DFT results

wurtzite BeTe (space group P63mc) by DFT (LDA) → calculated smallest direct gap 2.718 eV [expt.: BeTe (F-43m): smallest direct gap 4.1 eV (298 K)]
Ta2NbC3 (space group P-6m2), -2% uniaxial strain along [0001] by WC → density of states within about 0.4 eV of the Fermi level 0.421 states/eV per atom
GaS, freestanding sheet by DFT (LDA) → electron affinity 4.2 eV
GeBiSb3S7 (space group P3m1), 1 GPa by PBE0@PBE (remark: doubtful: the step to a band edge, which was taken from another method's bands, may not hold here) → calculated smallest direct gap 1.238 eV